Calculations on the He + Sn system (two neutral atoms in free space) (lowest-energy state found, separate α and β spatial orbitals) with scalar-relativistic r2SCAN yield a net number of unpaired spins at a separation of 2.4 Å of 2 and a net number of unpaired spins at a separation of 2.6 Å of 2.